Simulation summary

Formula & Symmetry & System & Theory & Remark & Electron affinity χ [eV] & lab value \\
\hline
rock-salt SrS & Fm3̄m, no. 225 & (110) surface, d_slab = 12.7 Å & PBE & - & 1.94 & - \\
ilmenite-type NaNbO3 & R-3 & (10-11) surface, 17.7 Å film & PBE & - & 2.39 & - \\
AlGaIn₃As₅ & R3m, no. 160 & (112̄0) surface, d_slab = 6.3 Å & PBEsol & - & 4.70 & - \\
ordered Hf₀.₅Zr₀.₅O₂ & Pmmn, no. 59 & (010) surface, d_slab = 3.6 Å & PBE & - & 2.48 & - \\
GaInS₃ & R3c, no. 161 & (112̄0) surface, d_slab = 9.7 Å & PBE & - & 5.48 & - \\
NbOI₂ & C2, no. 5 & free-standing 2D crystal, 2-layer slab & r2SCAN+D3(BJ) & - & 4.36 & - \\
AlAs & - & thin film exposing the (110) face, ~8 Å thick & HSE06 & - & 4.04 & - \\
AlYO₃ perovskite & - & (100) surface, d_slab = 10.7 Å & PBEsol & - & 2.75 & - \\
AgAlO2 & Pna21 & (010) surface, 6.9 Å film & RPBE & - & 4.70 & - \\
zinc-blende CdSe & F4̄3m, no. 216 & (110) surface, d_slab = 6.6 Å & MS2 & - & 4.02 & CdSe (hexagonal, P63mc): electron affinity = 4.95 eV \\
chalcopyrite InCuTe₂ & - & (110) surface, d_slab = 8.7 Å & PBEsol & - & 3.94 & - \\
WSeTe & - & neutral selenium vacancy in a sheet, 36-atom simulation cell & revPBE & doubtful & 4.06 & - \\
galena (PbS) & - & (001) surface, d_slab = 12.1 Å & PBEsol & - & 3.34 & PbS (Fm-3m): electron affinity = 4.6 eV (300 K) \\
orthorhombic InAgS₂ & - & (010) surface, d_slab = 16.3 Å & SCAN & - & 4.75 & - \\
AlGa₂Sb₃ & P3m1, no. 156 & (112̄0) surface, d_slab = 4.4 Å & HSE06@PBE & - & 3.53 & - \\
Al4AsSb3 & R3m & (11-20) surface, 8.5 Å film & HSE06 & - & 3.92 & - \\
AlScY₂O₆ & R3̄, no. 148 & (112̄0) surface, d_slab = 5.5 Å & LDA & - & 2.82 & - \\
BiCdO₂Cl & - & free-standing 2D crystal & SCAN & - & 3.65 & - \\
ilmenite-type SnMgO₃ & - & (112̄0) surface, d_slab = 10.5 Å & LDA & - & 5.69 & - \\
wurtzite CdO & P6₃mc, no. 186 & (112̄0) surface, d_slab = 3.6 Å & r²SCAN & - & 4.34 & - \\
tetradymite-type Sb₂SeTe₂ & - & free-standing 2D crystal, 3-layer slab & PBEsol+D3 & - & 4.30 & - \\
hexagonal diamond Si & - & (101̄0) surface, film thickness: 6.7 Å, termination: H & PBE0@PBE & doubtful: differences from other cells or methods may come from unequal k-meshes, smearings or other settings & 2.99 & - \\
MgCdCl4 & C2/m & sheet, 1 layer & PBE+D3(BJ) & - & 3.70 & - \\
chalcopyrite InCuSe₂ & - & (110) surface, d_slab = 8.2 Å & PBE+D3 & - & 4.32 & InCuSe2 (I-42d): electron affinity = 4.58 eV \\
alpha-Sn & - & (110) surface, film thickness: 7.0 Å, termination: H & rVV10 & - & 4.19 & - \\
CsPbBr3 & Pnma & (010) surface, 4.5 Å film & LDA & - & 3.00 & - \\
In2GaSb3 & P3m1 & (11-20) surface, 9.0 Å film & PBEsol & - & 3.96 & - \\
wurtzite BN & - & (112̄0) surface, d_slab = 3.8 Å & PBEsol & - & 4.15 & BN (cubic, F-43m): electron affinity = -0.3 eV \\
wurtzite MgTe & P6₃mc, no. 186 & (101̄0) surface, d_slab = 8.0 Å & LDA & - & 3.86 & - \\
ordered W₀.₅Mo₀.₅S₂ & C2/m, no. 12 & free-standing 2D crystal, 2-layer slab & LDA & - & 4.40 & - \\
SiSSe & P3m1, no. 156 & free-standing 2D crystal, 2-layer slab & optB86b-vdW & doubtful & 5.11 & - \\
MgZnO2 & Pmn21 & (100) surface, 8.3 Å film & PBE & - & 3.59 & - \\